Calculated properties

Ta4NbMo2 (Cmmm, no. 65) / rev-vdW-DF2 (remark: doubtful: it includes the strain energy of another functional's geometry) / mixing enthalpy with respect to P6/mmm Ta4Nb3 and P6/mmm Ta4Mo3: -1.574 meV atom⁻¹